Simulation summary

At the r²SCAN level, HfPd12Al3 [P4/mmm] shows an electric field gradient (EFG) Vzz at hafnium nuclei of -0.47 ×10²¹ V/m², a Hf-site field-gradient asymmetry parameter of 0.00, a Hf quadrupolar coupling constant CQ (absolute value) of 38.5 MHz and a highest pure quadrupole resonance frequency of hafnium of 8.24 MHz.